| Compound | Symmetry | Case | Theory | Remark | Surface energy γ [J/m²] |
|---|---|---|---|---|---|
| PtNi2Cu3 | Cm, no. 8 | (010) slab, 3.9 Å thick film | vdW-DF-C09 | doubtful: it includes the strain energy of another functional's geometry | 2.75 |
| ordered Hg0.75Zn0.25Te | I-42m, no. 121 | (100) slab, 6.4 Å thick film | DFT-r2SCAN | doubtful: the cells may differ in a second way, such as a distortion that only some of them made, so their differences needn't come from the stated change | 0.38 |
| YNi2CuGa4 | R-3m, no. 166 | (11-20) slab, 6.1 Å thick film | r²SCAN+rVV10 | - | 1.46 |
| Rh2Sn3 | P6_3/mmc, no. 194 | (11-20) slab, 6.3 Å thick film | r²SCAN+D3(BJ)-ATM | - | 1.33 |